Computed values

| Crystal | Space group | System | Theory | Result |
|---|---|---|---|---|
| PbTe (lead(II) telluride) | - | 2D sheet | HSE06@PBE | electron affinity χ 3.03 eV |
| TiSi2O6 | C2 | -0.5% biaxial strain in the (100) plane | PBE | volume per atom 14.1 Å^3/atom |
| MoTe$_{2}$ (molybdenum(IV) telluride) | - | 2D sheet | LDA | electron affinity χ 3.91 eV |
| Ru4GeC3 | R3m | - | PBEsol | DOS near E$_{F}$ (about ±0.2 eV) 0.700 states/eV per atom |